First-principles data

With r2SCAN, we obtain for tetragonal NdMnSiF (P4/nmm) an average volume per atom of 17.4 A^3/atom. Calculations on hexagonal HfIrSi (P-62m) with r2SCAN yield a total magnetic moment per atom of 0.00 μ_B/atom. Calculations on cubic Sr3NiO4 (Pm-3m) with r2SCAN yield a total magnetic moment per atom of 0.00 μ_B/atom. With r2SCAN, we obtain for tetragonal Mn2Ni3Ge (P4/mmm) a site magnetic moment (max.) of 3.80 μB, a magnetization of 1.51 T, a magnitude of the spin polarisation P at the Fermi energy of 24 % and an energy advantage of parallel spin alignment over the best alternative arrangement of 8 meV per magnetic atom. With r2SCAN, we obtain for B20 manganese monogermanide a lattice mismatch strain on Si(111) (best symmetry-preserving match) of 2.9 %, a minimal coincident interface area (MCIA) with Si(111) at 2% tolerance of 167 Å², a lattice mismatch strain with Si(111) for the best simple match that retains symmetry of 2.9 % and a misfit strain for the best simple lattice match to Si(111) of 2.9 %. In experiments on MnAs (phase not stated), the density is 6.18 g/cm³ (hexagonal). With r2SCAN, we obtain for zb-manganese arsenide a density of 4.61 g/cm3, an energy relative to competing phases of 282 meV atom⁻¹, a crystal binding energy relative to isolated atoms of 3.21 eV atom⁻¹ and a density of states at the Fermi energy of 0.35 per eV per atom. With HSE06, we obtain for tetragonal BaMgGeO4 (I-4) a calculated electronic band gap of 5.64 eV. With r2SCAN+U, we obtain for rhombohedral FeAlO3 (R3c) a density of 4.68 g/cm3 and an energy relative to competing phases of 27 meV atom⁻¹.